{"formula": "beta-Ga2O3", "case": "oxygen self-interstitial, charge +1, spin 1/2, about C1 symmetry, nucleus: Ga with 6 O at 1.90 to 2.03 Å, 2.0 Å from the atom with the most spin", "xc": "HSE06", "remark": "the isotropic part lacks core polarization", "isotropic ⁶⁹Ga hyperfine coupling a [MHz]": -20.0, "axial ⁶⁹Ga hyperfine coupling b (A∥ = a + 2b) [MHz]": 2.27}